{"compound": "cation-codoped polar orthorhombic ZrO₂ containing Y (6.25% of cation sites) and Ta (6.25% of cation sites)", "system": "(001) film at -2% biaxial strain, one quasi-random Zr28Y2Ta2O64 cell, uniform polarization reversal with the polar and spacer layers swapping roles", "method": "HSE06 on r2SCAN+rVV10 geometries", "calculated electronic band gap (at the transition state) [eV]": 5.36}
{"compound": "gas-phase reaction BH2(SMe) → BH + MeSH", "method": "CCSD(T)//PBE0-D3(BJ)", "remark": "not checked against measurements; the saddle lies below the separated products", "ΔH‡_298K for a single step [kJ/mol]": 410.7}